Calculated properties

PtAu in No. 123 by PW91 -> mixing energy relative to Au and Pt in the Fm-3m structure 95.17 meV/atom